DFT results

hexagonal SrMg6In4 (P-6m2, hexagonal) by r2SCAN+rVV10 => degree of elongation of the equilibrium particle shape 1.15, flatness of the crystal's equilibrium form 1, fractional area of the dominant set of symmetry-equivalent faces on the Wulff polyhedron 49 %, average surface energy of the equilibrium crystal shape 0.755 J m⁻², formation energy ΔE_f for a 5 nm crystallite -0.081 eV per atom, Wulff crystal sphericity 0.96
monoclinic Ba2SiTe4 (P2_1/m, monoclinic) by r2SCAN+rVV10 => volume 37 Å³/atom
tetragonal Ag2InBS4 (I-4, tetragonal) by the study of doping limits (r2SCAN, against HSE06's band edges) => n-type doping limit below the CBM 0.845 eV, E_F − E_V at the p-type doping limit 0.08 eV
VRh2Be (Fm-3m), (331) surface by r2SCAN => vacuum work function 4.6 eV